DFT results

compound	space group	case	method	result
molybdenum telluride (MoTe2)	-	atomically thin sheet, ε_biax = +2.4% in plane	r²SCAN	lowest optical phonon at the zone centre (negative if imaginary) 115.2 cm⁻¹
PbZnSe2	R-3m	at 1 GPa	r²SCAN	density of states within about 0.2 eV of the Fermi level 0.025 states/eV per atom